| compound | symmetry | functional | AFQMC cohesive energy density [eV/Å³] |
|---|---|---|---|
| MgCN2 | R-3m | derived from r2SCAN and from AFQMC on cohesion (with the RPA's size correction) | 0.497 |
| calcite-type ScBO3 | - | derived from r2SCAN and from AFQMC on cohesion (with the RPA's size correction) | 0.696 |